rev-vdW-DF2 predicts that the band of the O-H stretch of weakly hydrogen-bonded OH bonded to Si (the higher in wavenumber of 2 such; 2 modes per cell) at the reacting site before the step Ge-O-H* + HfCl4 → Ge-O-HfCl3* + HCl (earlier: GeCl4 binds at O-H and loses Cl as HCl, then H2O replaces the grafted group's Cl with OH, releasing HCl (three times)) on α-cristobalite SiO2(101) surface with 4.9 single silanol groups per nm² (1.6 nm² cell) has an average bond length for the stretching mode of 0.976 Å. r2SCAN on HSE06 geometries predicts that the complex formed by an aluminum atom occupying a silicon lattice site and a silicon antisite on the carbon site in 4H-carborundum (space group P63mc) (4H polytype, charge 0, spin 1/2, on the quasi-cubic site of C and the quasi-cubic site of Si, about C3v symmetry, nucleus: Al with 3 C at 1.93 Å and 1 Si at 2.36 Å, part of the defect, 2.36 Å from the atom with the most spin) (remark: the isotropic part lacks core polarization) has an isotropic component of the aluminum-27 hyperfine interaction of -12.4 MHz and an axial part b of the aluminum-27 hyperfine interaction (A∥ = A_iso + 2b) of 16.9 MHz. HSE06 on r2SCAN geometries gives an O atom (bonded to 1 In, 1 Ga and 1 Zn at 1.82 to 2.13 Å) in amorphous In-Ga-Zn oxide (In:Ga:Zn = 3:1:1) (defect-free, quenched sample 8) (remark: such values missed their lab check; a learned potential made the glass) an electric quadrupole coupling constant C_Q of the O-17 nucleus of 4.61 MHz. r2SCAN+rVV10 gives the etch step *Ta + *OH + HF(g) → *Ta-F + H2O(g) (HF turning OH into H2O) on amorphous Ta2O5 surface bearing 4.7 OH per square nanometer (at a site with one Ta that starts bonded to O at 1.90, O at 1.90, O at 1.90, O at 2.04, O at 2.09 and O at 2.10 Å, 1.27 nm² cell) (remark: one patch of a glass that a learned potential made; the surface is metastable, as it has a lower form) a newly formed Ta–F bond distance in the product state of 1.93 Å. PBEsol on rescaled r2SCAN geometries gives the Co-Cl pair (Co on Cu's site and Cl on Cu's site) in Cu (copper) (space group Fm-3m) (108-site supercell, 2.37 Å apart, on lattice sites 2.53 Å apart, sharing 4 host neighbours) (remark: the same calculation in r2SCAN missed its lab check on indium's pairs in Cu and Ag) a binding energy E_b (positive values indicate an attractive interaction) of 0.061 eV. DFT (r2SCAN) predicts that Ru diffusion along the Σ9 (221)[1-10] STGB in fcc Rh (remark: this method missed its lab check) has a substitutional Ru energy relative to the most stable Ru site there of 0.00 eV, a ΔE(Ru_Rh–V_Rh) vs. the lowest-energy Ru configuration there of 1.44 eV and an energy of interstitial or interstitialcy Ru above the most favourable Ru configuration there of 1.95 eV. PBE0-D3(BJ)/SMD//B3LYP-D4 predicts that the aqueous cleavage of the In-P bond of In(OH)2(H2O)-PH2 (a cluster model of InP) by OH⁻ (4 further explicit waters, etchant at 1 mol/L, an alternative to the lowest path found, hydrolysis) (remark: this method missed its lab check; the metal has fewer neighbors than in many solids, so may react far more easily than its film; the metal may hold too few waters; ωB97M-V's barriers on metals are below measured ones) has an activation free energy at 25 °C (largest rise from the reactants or any earlier minimum) of 107.0 kJ mol⁻¹. LAK ΔSCF on r2SCAN geometries predicts that an Al atom (bonded to 4 O at 1.75 to 1.91 Å and 1 F at 1.81 Å; bonded to the added F; 3.0 Å into the amorphous Al2O3 from the electrode's outer plane) at F on O's site (1.8 Å into the amorphous Al2O3 from the electrode's outer plane) in a stack of amorphous Al2O3 sandwiched between W(110) electrodes with 6.2 additional O atoms/nm² (remark: atoms' shifts narrowly missed their lab check; one small model of the interface; the stack has a lower, rebuilt form; includes a wider rearrangement of the stack; atoms move off their sites; the oxide's binding energies are probably too high) has an Al 2p BE (vs. E_F, calibrated to one measured line) of 75.08 eV.